Crystal & Case & Method & Remark & Length of the new Ga-Cl bond in the product [Å] \\
\hline
fluorinated β-Ga2O3(010), with 2.9 terminal F and 8.7 bridging F per nm² & etch step *GaF2 + HCl(g) → *GaF2-Cl + H (on 1 F) (HCl splitting its H-Cl bond), at a site with one Ga that starts bonded to F at 1.75, F at 1.99, O at 1.87, O at 1.87 and O at 2.05 Å, 1.37 nm² cell & r2SCAN+rVV10 & the path only exchanges a proton, and ends with the molecule whole; the surface is metastable, as it has a lower form & 2.21 \\